DFT results

optB88-vdW//rev-vdW-DF2 gives NCCHO adsorbed on the Cu (111) facet (remark: the same calculation in rev-vdW-DF2 missed its lab check on binding energies) a Gibbs free energy change on adsorption (harmonic) at 200 °C and 10 Pa of 0.58 eV, a Gibbs free energy change on adsorption (harmonic) at 300 °C and 10 Pa of 0.83 eV and a Gibbs free energy change on adsorption (harmonic) at 400 °C and 10 Pa of 1.09 eV.
r2SCAN+rVV10//rev-vdW-DF2 predicts that WOI adsorbed on the W (110) facet (remark: the same calculation in rev-vdW-DF2 missed its lab check on binding energies) has a Gibbs free energy change on adsorption (harmonic) at 200 °C and 10 Pa of -5.53 eV, a Gibbs free energy change on adsorption (harmonic) at 300 °C and 10 Pa of -5.22 eV and a Gibbs free energy change on adsorption (harmonic) at 400 °C and 10 Pa of -4.92 eV.
RPBE//rev-vdW-DF2 predicts that MoOI$_2$ adsorbed on the Si-terminated (10-11) surface of hexagonal MoSi$_2$ (remark: the same calculation in rev-vdW-DF2 missed its lab check on binding energies) has a Gibbs free energy change on adsorption (harmonic) at 200 °C and 10 Pa of -1.33 eV, a Gibbs free energy change on adsorption (harmonic) at 300 °C and 10 Pa of -1.01 eV and a Gibbs free energy change on adsorption (harmonic) at 400 °C and 10 Pa of -0.70 eV.
r2SCAN+rVV10//rev-vdW-DF2 predicts that TiI₃ adsorbed on the (110) facet of Al₃Ti with Al as the terminating layer (remark: the same calculation in rev-vdW-DF2 missed its lab check on binding energies) has a Gibbs free energy change on adsorption (harmonic) at 200 °C and 10 Pa of -1.61 eV, a Gibbs free energy change on adsorption (harmonic) at 300 °C and 10 Pa of -1.32 eV and a Gibbs free energy change on adsorption (harmonic) at 400 °C and 10 Pa of -1.05 eV.
rev-vdW-DF2 predicts that AlH2(N(CH3)2) adsorbed on Al/Co-terminated CoAl(110) (remark: this method missed its lab check on binding energies) has a Gibbs free energy change on adsorption (harmonic) at 200 °C and 10 Pa of -2.34 eV, a Gibbs free energy change on adsorption (harmonic) at 300 °C and 10 Pa of -2.10 eV and a Gibbs free energy change on adsorption (harmonic) at 400 °C and 10 Pa of -1.86 eV.
rev-vdW-DF2 gives CH$_4$ adsorbed on the Al-terminated RuAl(100) surface (remark: this method missed its lab check on binding energies) a Gibbs free energy change on adsorption (harmonic) at 200 °C and 10 Pa of 0.67 eV, a Gibbs free energy change on adsorption (harmonic) at 300 °C and 10 Pa of 0.82 eV and a Gibbs free energy change on adsorption (harmonic) at 400 °C and 10 Pa of 0.96 eV.
rev-vdW-DF2 predicts that SiCl$_3$OCH(CH$_2$N(CH$_3$)$_2$)(CH$_3$) adsorbed on the nickel-terminated (100) surface of δ-phase Ni$_2$Si (indexed with b < a < c) (remark: this method missed its lab check on binding energies) has a Gibbs free energy change on adsorption (harmonic) at 200 °C and 10 Pa of -0.25 eV, a Gibbs free energy change on adsorption (harmonic) at 300 °C and 10 Pa of 0.05 eV and a Gibbs free energy change on adsorption (harmonic) at 400 °C and 10 Pa of 0.35 eV.
RPBE//rev-vdW-DF2 gives CH$_3$NH$_2$(ads) on Al-terminated CuAl$_2$(001), θ phase (remark: the same calculation in rev-vdW-DF2 missed its lab check on binding energies) a Gibbs free energy change on adsorption (harmonic) at 200 °C and 10 Pa of 0.61 eV, a Gibbs free energy change on adsorption (harmonic) at 300 °C and 10 Pa of 0.86 eV and a Gibbs free energy change on adsorption (harmonic) at 400 °C and 10 Pa of 1.10 eV.
r2SCAN+rVV10//rev-vdW-DF2 gives SiH3CH3 adsorbed on Si-terminated Mo3Si(110) (remark: the same calculation in rev-vdW-DF2 missed its lab check on binding energies) a Gibbs free energy change on adsorption (harmonic) at 200 °C and 10 Pa of -0.31 eV, a Gibbs free energy change on adsorption (harmonic) at 300 °C and 10 Pa of -0.06 eV and a Gibbs free energy change on adsorption (harmonic) at 400 °C and 10 Pa of 0.19 eV.
r2SCAN+rVV10//rev-vdW-DF2 gives BH3 adsorbed on Ru(0001) (remark: the same calculation in rev-vdW-DF2 missed its lab check on binding energies) a Gibbs free energy change on adsorption (harmonic) at 200 °C and 10 Pa of -2.15 eV, a Gibbs free energy change on adsorption (harmonic) at 300 °C and 10 Pa of -1.90 eV and a Gibbs free energy change on adsorption (harmonic) at 400 °C and 10 Pa of -1.65 eV.
rev-vdW-DF2 gives SiH(CH$_3$)$_3$ adsorbed on the Ni (111) facet (remark: this method missed its lab check on binding energies) a Gibbs free energy change on adsorption (harmonic) at 200 °C and 10 Pa of 0.66 eV, a Gibbs free energy change on adsorption (harmonic) at 300 °C and 10 Pa of 0.88 eV and a Gibbs free energy change on adsorption (harmonic) at 400 °C and 10 Pa of 1.10 eV.
optB88-vdW//rev-vdW-DF2 gives AlF adsorbed on Al-terminated γ-TiAl(110) (remark: the same calculation in rev-vdW-DF2 missed its lab check on binding energies) a Gibbs free energy change on adsorption (harmonic) at 200 °C and 10 Pa of -0.88 eV, a Gibbs free energy change on adsorption (harmonic) at 300 °C and 10 Pa of -0.65 eV and a Gibbs free energy change on adsorption (harmonic) at 400 °C and 10 Pa of -0.43 eV.
rev-vdW-DF2 predicts that MoOBr$_2$ adsorbed on the Mo (321) facet (remark: this method missed its lab check on binding energies; a pose with a barely broken bond is lower; some starts fell apart, so it may be short-lived) has a Gibbs free energy change on adsorption (harmonic) at 200 °C and 10 Pa of -4.95 eV, a Gibbs free energy change on adsorption (harmonic) at 300 °C and 10 Pa of -4.64 eV and a Gibbs free energy change on adsorption (harmonic) at 400 °C and 10 Pa of -4.34 eV.
r2SCAN+rVV10//rev-vdW-DF2 predicts that CH$_3$I adsorbed on Si-terminated t-WSi$_2$(112) (remark: the same calculation in rev-vdW-DF2 missed its lab check on binding energies) has a Gibbs free energy change on adsorption (harmonic) at 200 °C and 10 Pa of 0.49 eV, a Gibbs free energy change on adsorption (harmonic) at 300 °C and 10 Pa of 0.71 eV and a Gibbs free energy change on adsorption (harmonic) at 400 °C and 10 Pa of 0.92 eV.
rev-vdW-DF2 gives cyclo[CH2CH2CH2CH2CH2CH2] adsorbed on Ru/Si-terminated CsCl-type RuSi(110) (remark: this method missed its lab check on binding energies) a Gibbs free energy change on adsorption (harmonic) at 200 °C and 10 Pa of 0.55 eV, a Gibbs free energy change on adsorption (harmonic) at 300 °C and 10 Pa of 0.78 eV and a Gibbs free energy change on adsorption (harmonic) at 400 °C and 10 Pa of 1.01 eV.
optB88-vdW//rev-vdW-DF2 predicts that H$_2$O adsorbed on the Pt (111) facet (remark: the same calculation in rev-vdW-DF2 missed its lab check on binding energies) has a Gibbs free energy change on adsorption (harmonic) at 200 °C and 10 Pa of 0.62 eV, a Gibbs free energy change on adsorption (harmonic) at 300 °C and 10 Pa of 0.82 eV and a Gibbs free energy change on adsorption (harmonic) at 400 °C and 10 Pa of 1.02 eV.
RPBE//rev-vdW-DF2 predicts that AlF$_2$I adsorbed on the Al-terminated Al$_3$Ta(110) surface (remark: the same calculation in rev-vdW-DF2 missed its lab check on binding energies) has a Gibbs free energy change on adsorption (harmonic) at 200 °C and 10 Pa of -0.38 eV, a Gibbs free energy change on adsorption (harmonic) at 300 °C and 10 Pa of -0.11 eV and a Gibbs free energy change on adsorption (harmonic) at 400 °C and 10 Pa of 0.16 eV.
optB88-vdW//rev-vdW-DF2 gives CHF$_3$ adsorbed on the Rh (111) facet (remark: the same calculation in rev-vdW-DF2 missed its lab check on binding energies) a Gibbs free energy change on adsorption (harmonic) at 200 °C and 10 Pa of 0.81 eV, a Gibbs free energy change on adsorption (harmonic) at 300 °C and 10 Pa of 1.01 eV and a Gibbs free energy change on adsorption (harmonic) at 400 °C and 10 Pa of 1.21 eV.
optB88-vdW//rev-vdW-DF2 gives CH$_3$CH$_2$CH$_2$CH$_3$ on the Si-terminated C49-TiSi$_2$(021) surface (a < c < b) (remark: the same calculation in rev-vdW-DF2 missed its lab check on binding energies) a Gibbs free energy change on adsorption (harmonic) at 200 °C and 10 Pa of 0.67 eV, a Gibbs free energy change on adsorption (harmonic) at 300 °C and 10 Pa of 0.89 eV and a Gibbs free energy change on adsorption (harmonic) at 400 °C and 10 Pa of 1.11 eV.
r2SCAN+rVV10//rev-vdW-DF2 predicts that BH$_2$OC(CH$_3$)(CHC(CH$_3$)(O))(ads) on Ir(211) (remark: the same calculation in rev-vdW-DF2 missed its lab check on binding energies; a bond is so stretched that an adsorbate may be little more than its pieces; some starts fell apart, so it may be short-lived) has a Gibbs free energy change on adsorption (harmonic) at 200 °C and 10 Pa of -1.92 eV, a Gibbs free energy change on adsorption (harmonic) at 300 °C and 10 Pa of -1.63 eV and a Gibbs free energy change on adsorption (harmonic) at 400 °C and 10 Pa of -1.34 eV.
RPBE//rev-vdW-DF2 predicts that adsorbed I atom on Co(0001) (remark: the same calculation in rev-vdW-DF2 missed its lab check on binding energies) has a Gibbs free energy change on adsorption (harmonic) at 200 °C and 10 Pa of -1.58 eV, a Gibbs free energy change on adsorption (harmonic) at 300 °C and 10 Pa of -1.38 eV and a Gibbs free energy change on adsorption (harmonic) at 400 °C and 10 Pa of -1.17 eV.
optB88-vdW//rev-vdW-DF2 predicts that SiF$_3$CH$_3$ adsorbed on Si-terminated PtSi(011) (axes b < a < c) (remark: the same calculation in rev-vdW-DF2 missed its lab check on binding energies) has a Gibbs free energy change on adsorption (harmonic) at 200 °C and 10 Pa of 0.74 eV, a Gibbs free energy change on adsorption (harmonic) at 300 °C and 10 Pa of 0.97 eV and a Gibbs free energy change on adsorption (harmonic) at 400 °C and 10 Pa of 1.18 eV.
optB88-vdW//rev-vdW-DF2 predicts that SiI$_2$ adsorbed on the Si-terminated NbSi$_2$(10-12) surface (remark: the same calculation in rev-vdW-DF2 missed its lab check on binding energies; the surface itself rearranges; some starts fell apart, so it may be short-lived) has a Gibbs free energy change on adsorption (harmonic) at 200 °C and 10 Pa of -0.93 eV, a Gibbs free energy change on adsorption (harmonic) at 300 °C and 10 Pa of -0.66 eV and a Gibbs free energy change on adsorption (harmonic) at 400 °C and 10 Pa of -0.40 eV.
rev-vdW-DF2 gives Ni(CH2CHCH2)2 adsorbed on Al/Ni-terminated NiAl(110) (remark: this method missed its lab check on binding energies) a Gibbs free energy change on adsorption (harmonic) at 200 °C and 10 Pa of 0.37 eV, a Gibbs free energy change on adsorption (harmonic) at 300 °C and 10 Pa of 0.65 eV and a Gibbs free energy change on adsorption (harmonic) at 400 °C and 10 Pa of 0.92 eV.
rev-vdW-DF2 gives H2O adsorbed on Si-terminated IrSi(011) (axes b < a < c) (remark: this method missed its lab check on binding energies) a Gibbs free energy change on adsorption (harmonic) at 200 °C and 10 Pa of 0.39 eV, a Gibbs free energy change on adsorption (harmonic) at 300 °C and 10 Pa of 0.61 eV and a Gibbs free energy change on adsorption (harmonic) at 400 °C and 10 Pa of 0.83 eV.
r2SCAN+rVV10//rev-vdW-DF2 predicts that CoF2 adsorbed on Co/Si-terminated CoSi(100) (remark: the same calculation in rev-vdW-DF2 missed its lab check on binding energies; the energy of spin polarization is rev-vdW-DF2's; some starts fell apart, so it may be short-lived; the slab's lower magnetic state isn't used) has a Gibbs free energy change on adsorption (harmonic) at 200 °C and 10 Pa of -1.30 eV, a Gibbs free energy change on adsorption (harmonic) at 300 °C and 10 Pa of -1.03 eV and a Gibbs free energy change on adsorption (harmonic) at 400 °C and 10 Pa of -0.77 eV.
r2SCAN+rVV10//rev-vdW-DF2 predicts that Rh(CH$_2$CHCH$_2$)$_3$* on Al/Rh-terminated RhAl(110) (remark: the same calculation in rev-vdW-DF2 missed its lab check on binding energies) has a Gibbs free energy change on adsorption (harmonic) at 200 °C and 10 Pa of 0.28 eV, a Gibbs free energy change on adsorption (harmonic) at 300 °C and 10 Pa of 0.55 eV and a Gibbs free energy change on adsorption (harmonic) at 400 °C and 10 Pa of 0.82 eV.
rev-vdW-DF2 predicts that EtCpH adsorbed on Al/Ir-terminated IrAl(110) (EtCpH: 1-ethylcyclopentadiene) (remark: this method missed its lab check on binding energies) has a Gibbs free energy change on adsorption (harmonic) at 200 °C and 10 Pa of -0.60 eV, a Gibbs free energy change on adsorption (harmonic) at 300 °C and 10 Pa of -0.30 eV and a Gibbs free energy change on adsorption (harmonic) at 400 °C and 10 Pa of 0.00 eV.
optB88-vdW//rev-vdW-DF2 predicts that SiF$_3$N(CH$_3$)$_2$ on Si-terminated MnP-type RhSi(011), axes b < a < c (remark: the same calculation in rev-vdW-DF2 missed its lab check on binding energies) has a Gibbs free energy change on adsorption (harmonic) at 200 °C and 10 Pa of 0.46 eV, a Gibbs free energy change on adsorption (harmonic) at 300 °C and 10 Pa of 0.74 eV and a Gibbs free energy change on adsorption (harmonic) at 400 °C and 10 Pa of 1.02 eV.
r2SCAN+rVV10//rev-vdW-DF2 predicts that SiCl$_3$CH$_3$* on Ni/Si-terminated NiSi(111) (remark: the same calculation in rev-vdW-DF2 missed its lab check on binding energies) has a Gibbs free energy change on adsorption (harmonic) at 200 °C and 10 Pa of 0.74 eV, a Gibbs free energy change on adsorption (harmonic) at 300 °C and 10 Pa of 0.97 eV and a Gibbs free energy change on adsorption (harmonic) at 400 °C and 10 Pa of 1.21 eV.
rev-vdW-DF2 gives CH$_3$NH$_2$* on N/Ti-terminated TiN(100) (remark: this method missed its lab check on binding energies) a Gibbs free energy change on adsorption (harmonic) at 200 °C and 10 Pa of 0.24 eV, a Gibbs free energy change on adsorption (harmonic) at 300 °C and 10 Pa of 0.48 eV and a Gibbs free energy change on adsorption (harmonic) at 400 °C and 10 Pa of 0.72 eV.
RPBE//rev-vdW-DF2 gives NO adsorbed on the Si-terminated CoSi$_2$(111) surface (remark: the same calculation in rev-vdW-DF2 missed its lab check on binding energies) a Gibbs free energy change on adsorption (harmonic) at 200 °C and 10 Pa of 0.23 eV, a Gibbs free energy change on adsorption (harmonic) at 300 °C and 10 Pa of 0.49 eV and a Gibbs free energy change on adsorption (harmonic) at 400 °C and 10 Pa of 0.74 eV.